In6NPAs4 (C2), Fe substituting for In (site 3 of 3), 1 in 24
functional: GGA-PBEsol
remark: doubtful: the moment doesn't fit the electron count, so bands are partly filled on this k-mesh
calculated energy separation between the highest filled and lowest empty states: 0.000 eV

ordered Mg$_{0.25}$Zn$_{0.75}$Se$_{0.5}$Te$_{0.5}$ (#156), Sb atom occupying a Zn lattice site ($\mathrm{Sb_{Zn}}$) (next to 1 Se and 3 Te), substitution level 1/12
functional: MS1
calculated energy separation between the highest filled and lowest empty states: 0.000 eV

Ga$_5$In$_2$Sb$_7$ (#1), Si atom occupying an In lattice site ($\mathrm{Si_{In}}$), substitution level 1/4
functional: GGA-PBEsol
calculated energy separation between the highest filled and lowest empty states: 0.000 eV

Sn$_2$MnBa$_3$O$_9$ (#164), neutral Sn monovacancy ($\mathrm{V_{Sn}}$), 30-atom supercell
functional: HSE
calculated energy separation between the highest filled and lowest empty states: 0.719 eV
net spin magnetization integrated over the cell: 6 μB
maximum atom-resolved spin moment: 2.932 μB

ordered In$_{0.75}$Ga$_{0.25}$Se (#160), Bi atom occupying a Se lattice site ($\mathrm{Bi_{Se}}$) (site 3 of 4), substitution level 1/16
functional: PBEsol+D3
calculated energy separation between the highest filled and lowest empty states: 0.000 eV

pyrite-type PdN2 (Pa-3), As substituting for N, 1 in 32
functional: r²SCAN+D3(BJ)-ATM
calculated energy separation between the highest filled and lowest empty states: 0.000 eV

In6PAs5 (R3), neutral Cu interstitial, 24-atom cell
functional: r²SCAN+D4
calculated energy separation between the highest filled and lowest empty states: 0.000 eV

Cu$_2$BeCl$_4$ (#121), neutral Cu self-interstitial ($\mathrm{Cu_{i}}$), 35-atom supercell
functional: GW (G0W0 from r²SCAN)
calculated energy separation between the highest filled and lowest empty states: 1.600 eV

VOF$_2$ (#34)
functional: HSE
calculated energy separation between the highest filled and lowest empty states: 3.486 eV
maximum atom-resolved spin moment: 0.806 μB

ordered Mg$_{0.625}$Zn$_{0.375}$Se (#35), Bi atom occupying a Zn lattice site ($\mathrm{Bi_{Zn}}$) (site 2 of 2), substitution level 1/6
functional: DD-r²SCANH
calculated energy separation between the highest filled and lowest empty states: 1.414 eV
net spin magnetization integrated over the cell: 1 μB
maximum atom-resolved spin moment: 0.331 μB

stannite-type SnCdCu$_2$S$_4$, Ge atom occupying a S lattice site ($\mathrm{Ge_{S}}$), substitution level 1/16
functional: r²SCAN+D3(BJ)-ATM
remark: doubtful: the moment doesn't fit the electron count, so bands are partly filled on this k-mesh
calculated energy separation between the highest filled and lowest empty states: 0.000 eV

CaY2Se4 (Imma), P substituting for Se (4-fold site), 1 in 32
functional: GGA-PBEsol
calculated energy separation between the highest filled and lowest empty states: 0.290 eV

Al$_5$In$_2$As$_4$Sb$_3$ (#8), neutral As-on-Al antisite ($\mathrm{As_{Al}}$) (site 4 of 5), 42-atom supercell
functional: GGA-PBEsol
calculated energy separation between the highest filled and lowest empty states: 0.000 eV

Nb3Te5 (P1), neutral Te vacancy (site 7 of 10), 32-atom cell
functional: HSE
calculated energy separation between the highest filled and lowest empty states: 0.000 eV

La2ZrTiO7 (Imma), neutral La-on-Zr antisite, 44-atom cell
functional: r²SCANh
remark: doubtful: the k-points may have missed a band edge, or a crossing of bands
calculated energy separation between the highest filled and lowest empty states: 0.265 eV

Li2TiF6 (P42/mnm), O substituting for F (site 1 of 2), 8.33% O
functional: vdW-DF-cx
calculated energy separation between the highest filled and lowest empty states: 0.436 eV